Computed values

SiHF2 adsorbed on Mo(111)
functional: rev-vdW-DF2
smallest bond length between F of the adsorbate and Mo of the surface: 2.35 Å
smallest bond length between Si of the adsorbate and Mo of the surface: 2.47 Å
smallest bond length between H of the adsorbate and Mo of the surface: 1.93 Å
F–Si bond length in the adsorbate: 1.71 Å
Si–H bond length in the adsorbate: 1.63 Å